Calculated properties

amorphous InZnO_x (In/Zn = 5/1), In atom (with a share of the trapped electrons; neighbours O at 2.07, 2.26 and 2.28 Å; nearest metal In at 2.93 Å; 2.61 Å from the defect) at interstitial H (charge -1; as a hydroxyl; nearest metals In at 2.6 Å, In at 2.6 Å, In at 2.7 Å, Zn at 2.9 Å and In at 2.9 Å) by LAK ΔSCF on r2SCAN geometries (remark: not checked against measurements; a learned potential made the glass; it may ionize in a larger cell; metals trap two of the electrons, and in HSE06 such forms are almost never as stable as charge +1; includes a lasting rearrangement of the glass; without the cell's charged background, about 0.2 eV higher per unit of positive charge) → core-level In 3d binding-energy shift (relative to its element's mean in the defect-free film) -0.13 eV